DFT results

We ran r2SCAN meta-GGA on Fe4Ni3 (I4/mmm, No. 139) and found that its atomic volume is 11.4 Å³/atom.
When Al2InS6Sn (C2/c, No. 15) is calculated with r2SCAN meta-GGA, the atomic volume is 22.1 Å³/atom.
When Ca2CoNi2 (Immm, No. 71) is calculated with r2SCAN meta-GGA, the atomic volume is 18.3 Å³/atom.
We ran r2SCAN+rVV10 on KCd2Cl5 (Cmcm) and found that its atomic volume is 25.7 Å³/atom.
When AlCu6Ga2 (C2/m, No. 12) is calculated with r2SCAN meta-GGA, the atomic volume is 12.5 Å³/atom.
We ran r2SCAN meta-GGA on CoCr2Rh (I4/mmm, No. 139) and found that its atomic volume is 12.9 Å³/atom.
We ran r2SCAN+rVV10 on ordered Cs0.5Li0.5ZnBr3 (C2/c, No. 15) and found that its atomic volume is 34.7 Å³/atom.
When Co3RhZr4 (R-3m, No. 166) is calculated with r2SCAN meta-GGA, the atomic volume is 16.9 Å³/atom.
When CoCs2O12U3 (R-3m, No. 166) is calculated with r2SCAN+U, the atomic volume is 17.1 Å³/atom.
When CsMgNpF6 (Imma) is calculated with r2SCAN meta-GGA, the atomic volume is 17.0 Å³/atom.
We ran r2SCAN+rVV10 on C18H12N6 (P-1, No. 2) and found that its atomic volume is 9.4 Å³/atom.
When AsBaMgSbSr (Cmc2_1, No. 36) is calculated with r2SCAN+rVV10, the atomic volume is 33.2 Å³/atom.
We ran r2SCAN meta-GGA on Fe4GaTi5 (P4/mmm, No. 123) and found that its atomic volume is 13.9 Å³/atom.
When Cl8Cu2KMo (P-1, No. 2) is calculated with r2SCAN+U+rVV10, the atomic volume is 24.7 Å³/atom.
We ran r2SCAN meta-GGA on Au3Ga4Sr2Zn (P-4m2, No. 115) and found that its atomic volume is 21.1 Å³/atom.
When CsF11Tc2 (Ibam, No. 72) is calculated with r2SCAN meta-GGA, the atomic volume is 18.4 Å³/atom.
When Al2InSb3 (Cc, No. 9) is calculated with r2SCAN+rVV10, the atomic volume is 30.8 Å³/atom.
We ran r2SCAN meta-GGA on Cr9Ru4 (R-3m, No. 166) and found that its atomic volume is 12.3 Å³/atom.
When SrZnBiSb (I4/mmm) is calculated with r2SCAN+rVV10, the atomic volume is 28.4 Å³/atom.
When As2CuLa (P4/nmm, No. 129) is calculated with r2SCAN meta-GGA, the atomic volume is 20.9 Å³/atom.
We ran r2SCAN meta-GGA on YMgPt2Zn2 (P-3m1) and found that its atomic volume is 17.9 Å³/atom.
When Zr2RuGa8 (P4/mmm) is calculated with r2SCAN meta-GGA, the atomic volume is 16.9 Å³/atom.
We ran r2SCAN meta-GGA on PdS2Sr (Cmcm, No. 63) and found that its atomic volume is 23.5 Å³/atom.
When Sr4ZrTi3O12 (P4/mmm) is calculated with r2SCAN meta-GGA, the atomic volume is 12.6 Å³/atom.